Si0.5Ge0.5(100)-(2×1), with one H on each dimer atom, then modified (H replaced by Cl: 3.3 per nm²), recoil ejection of SiCl from the surface, kick along the outward normal to the group SiCl as a whole, which has 3 Si-Ge bonds to the surface and whose Si lies 1.93 Å below the highest atom, 1.22 nm² cell at 0 K | r²SCAN (remark: Bader's method divides the host's own bonds unreliably) | net Bader charge of the kicked silicon atom prior to recoil 0.95 e | average net atomic charge (Bader) per Ge atom bonded to it before the recoil is applied -0.11 e